Task: estimate the rVV10 result for PuCo2Si2 (Fmmm).
Answer: electronic density of states near the Fermi level (within about 0.4 eV) 1.425 states/eV per atom and largest local magnetic moment (spin contribution) 4.596 μB

Task: estimate the DFT (r2SCAN) result for Si_Mo (q = 0) in Mo2NbSi8W (No. 139) (supercell size: 24 atoms).
Answer: electronic density of states near the Fermi level (within about 0.4 eV) 0.253 states/eV per atom

Task: estimate the HSEsol result for Zr_Hf in CuHfNi2 (No. 139) (substitution level 1/8).
Answer: electronic density of states near the Fermi level (within about 0.4 eV) 0.296 states/eV per atom

Task: estimate the r²SCAN+SOC result for P_Pd (q = 0) (site 2 of 2) in CaP2Pd2 (No. 10) (supercell size: 30 atoms).
Answer: electronic density of states near the Fermi level (within about 0.4 eV) 0.328 states/eV per atom